First-principles data

When V in Im-3m, cubic (under [100] uniaxial tensile stress) is calculated with DFT-r2SCAN (remark: past the first instability in r2SCAN), the min. phonon freq. (7.5% tensile strain, small-supercell q-points, excl. Γ acoustic modes, imaginary if < 0) is 2.54 THz, the min. phonon freq. (10% tensile strain, small-supercell q-points, excl. Γ acoustic modes, imaginary if < 0) is 2.38 THz and the min. phonon freq. (15% tensile strain, small-supercell q-points, excl. Γ acoustic modes, imaginary if < 0) is 1.44 THz. When one impact of a neutral 50 eV Ar atom on α-quartz SiO2(0001) with 9.7 geminal silanols per nm², after 6.3 exchanges per nm² of OH for F (incident along the normal, on a line that passes 0.42 Å from F at the top and 1.70 Å from H 0.1 Å below the top, slab at 0 K) is calculated with PBEsol on r2SCAN geometries (remark: not checked against measurements; a longer run might end differently; one trajectory, not a mean), the net impact-induced energy change after slab relaxation, counting departed species at rest and taking the unimpacted slab plus free projectile as zero is 0.28 eV. When one NO molecule in amorphous SiO2 with one OH group to six Si (modelled as Si36O75H6) (at one cell's lowest site, centred 3.14 Å from the nearest atom of the undisturbed glass, closest contact N to O 2.90 Å, at rest) is calculated with r2SCAN+rVV10 (remark: the glass is a bond-switching model; the search can miss sites where the gas takes an electron or reacts), the highest harmonic frequency of the guest (host atoms fixed) is 1990 cm-1, the 2nd highest harmonic eigenfrequency of the guest with the glass immobilised is 150 cm-1, the 3rd highest harmonic normal-mode frequency of the gas species with the glass network fixed is 90 cm-1, the 4th highest harmonic vibrational wavenumber of the guest in the rigid glass is 70 cm-1, the 5th highest harmonic vibrational wavenumber of the guest in the rigid glass is 60 cm-1 and the 6th highest harmonic vibrational wavenumber of the guest in the rigid glass is 50 cm-1. When antimony diffusion by exchange with a vacancy in ZrC in Fm-3m, cubic (Zr-site substitutional–vacancy pair, vacancy also on the Zr site) is calculated with PBEsol on r2SCAN geometries (remark: not checked against measurements), the impurity–vacancy binding energy (positive if attractive) is 3.21 eV.